Computed values

Al3PAsSb in P3m1 by TASK -> computed smallest direct gap 1.700 eV
Ba2 Se5 Si1 in Cm by SevenNet-l3i5 (machine-learned potential) (remark: without LO-TO splitting) -> highest Γ-point phonon frequency 429 cm⁻¹
Bi1 Br1 Ca4 Te2 in I4/mmm by r²SCAN+D4 -> hole conductivity effective mass (directional harmonic mean) 0.497 m0
As2 Ga5 In1 P4 in P3m1 by DFT (LDA) -> effective mass of electrons 0.07 m0
CaCoS2O8 in C2/m by MACE-MPA-0 (machine-learned potential) -> lowest ω_opt(Γ) (< 0 if imaginary) 43.31 cm⁻¹
C5 Nb1 Ru1 W3 in P3m1 by WC (remark: doubtful: it includes the strain energy of another functional's geometry) -> heat of formation -0.10 eV/atom
tantalum ditelluride in P63/mmc, at the lattice parameters of VTe2 by vdW-DF2 (remark: without LO-TO splitting) -> highest Γ-point phonon frequency 193 cm⁻¹
Rb2CaMgF6 in Fm-3m, at 3 GPa by DFT-PBEsol (remark: without LO-TO splitting) -> highest Γ-point phonon frequency 506 cm⁻¹
LaRhTe in F-43m by vdW-DF3-opt1 (remark: without LO-TO splitting) -> highest Γ-point phonon frequency 155 cm⁻¹
Ge2 Ti1 W1 in P-6m2 by DFT-HSE06 (remark: doubtful: it includes the strain energy of another functional's geometry) -> heat of formation -0.10 eV/atom
S1 Ti2 in P63/mmc by DFT-PBEsol -> elastic stiffness coefficient c33 290.4 GPa, elastic stiffness coefficient c44 97.73 GPa, polycrystalline Poisson's ratio ν (Hill average) 0.269, polycrystalline longitudinal sound velocity 7.183 km/s, speed of sound (shear waves, polycrystal) 4.039 km/s, θD^el 536.4 K
As1 Ba1 O6 Rh1 in P312 by MACE-MPA-0+D3(BJ) (machine-learned potential) -> lowest ω_opt(Γ) (< 0 if imaginary) 90.19 cm⁻¹